We ran LAK on r²SCAN geometries on a Ga atom (bonded to 5 O; 3.72 Å from the defect) at an O vacancy holding one H (charge -1; as H on metal; the missing O was bonded to 3 Ga; nearest metals Ga at 2.1 Å, Ga at 2.2 Å, Ga at 2.3 Å, Ga at 3.1 Å and Ga at 3.7 Å) in amorphous ternary oxide containing indium and gallium in a mole ratio of 1 to 5 (remark: such values missed their lab check; a learned potential made the glass; metals trap two of the electrons, and in HSE06 such forms are almost never as stable as charge +1; includes a lasting rearrangement of the glass) and found that its ⁷¹Ga quadrupole coupling constant (C_Q) is -18.5 MHz.
When Cl substituting for Mo at the coincidence interface of tetragonal MoSi2(110) with N-terminated wurtzite AlN(000-1) (one solute atom per 0.71 nm², matched at 4:9 surface cells, rotated by 0.1°, AlN strained by -2.8% and -3.1%) is calculated with r2SCAN meta-GGA (remark: not checked against measurements; an idealized interface, with no sites tried inside the AlN; the conductor would break within itself first; the fracture surfaces are metastable; includes a transfer of charge that parted faces wouldn't have), the FS segregation energy on the AlN side of the fracture with respect to substitutional solute in bulk MoSi₂ (negative favors segregation) is -7.73 eV.